Calculations on one CO molecule in densified amorphous SiO2 (at one cell's bottleneck, in a ring of 7 Si and 7 O atoms, centred 1.92 Å from the nearest atom of the undisturbed glass, closest contact O to O 2.35 Å) with r2SCAN+rVV10 (remark: not checked against measurements; the glass is a bond-switching model) yield a barrier to permeation (highest point of the easiest path through the glass, relative to the free gas) of 2.32 eV, a barrier to diffusion (highest point of the easiest path through the glass, relative to the lowest site) of 2.10 eV and a zero-point correction to the barrier to permeation of 0.07 eV.